Computed values

C6H8N2O2 [P21/c], -1% biaxial strain in the (010) plane; HSE06+D3; calculated smallest direct gap 3.321 eV; strain energy 0.390 meV atom⁻¹; direction-averaged in-plane stress σ_ip (positive for tension) -0.326 GPa
CsGeTaS5 [P-1], under 2 GPa; HSE06 hybrid DFT; calculated smallest direct gap 1.580 eV